When Cr2RuSe4 (P-1, #2) is calculated with DFT (r2SCAN), the elastic stiffness C44 is 15.0 GPa, the elastic stiffness C55 is 16.3 GPa, the elastic stiffness C66 is 20.1 GPa, the elastic stiffness C14 is 4.9 GPa, the elastic stiffness C15 is -2.7 GPa and the elastic stiffness C16 is -1.7 GPa.
We ran r²SCAN+U on AgMn(SO4)2 (C2/m, #12) and found that its Curie-Weiss temperature θCW is -5.2 K.
We ran DFT (r2SCAN) on TmRuB2 (Pnma, #62) and found that its bulk modulus K is 203 GPa.
We ran r²SCAN+rVV10 on C8H12CdCl2N6O6 (P-1, #2) and found that its nearest-neighbour bond length d(O–H) is 0.97 angstrom, its nearest-neighbour bond length d(N–H) is 1.01 angstrom, its nearest-neighbour bond length d(C–H) is 1.08 angstrom, its nearest-neighbour bond length d(C–O) is 1.23 angstrom, its nearest-neighbour bond length d(O–N) is 1.23 angstrom and its nearest-neighbour bond length d(C–N) is 1.31 angstrom.
When LaCu2Ga2 (I4/mmm, #139) is calculated with DFT (r2SCAN) (remark: metallic, and in good metals electrons carry most of the heat), the minimum lattice thermal conductivity κ_min is 0.68 W m-1 K-1.
When CoTa2Se6 (P-1) is calculated with r²SCAN+rVV10, the shear modulus μ is 20.9 GPa, the Young's modulus (Y) is 53.4 GPa, the Poisson ratio (ν) is 0.28, the D_calc is 7.52 g cm⁻³, the bulk modulus −V(∂P/∂V) is 30.6 GPa and the A^U is 5.6.
We ran DFT (r2SCAN) on MgRh2 (Cm, #8) and found that its CIE L* is 86, its colour parameter a* is 1, its b* is 2 and its chroma C* is 2.
When Ca2PdCu3Sb4 (P-4m2, #115) is calculated with DFT (r2SCAN), the main component Vzz of the EFG tensor at Ca is 0.66 ×10²¹ V/m², the ηQ(Ca) is 0.68, the modulus of the calcium nuclear quadrupole coupling e²Qq/h is 0.650 MHz, the highest-frequency Ca NQR line is 0.133 MHz, the main component Vzz of the EFG tensor at Pd is 0.42 ×10²¹ V/m² and the ηQ(Pd) is 0.00.